DFT results

| formula | case | method | remark | ¹⁷O quadrupolar coupling constant C_Q [MHz] |
|---|---|---|---|---|
| amorphous InGaZnO4 with a low mass density of 5.24 g cm⁻³ | O atom (bonded to 2 In and 1 Zn at 1.90 to 2.07 Å), non-defective cell, melt-quench realization 7 | HSE06 on r2SCAN geometries | such values missed their lab check; a learned potential made the glass | 4.24 |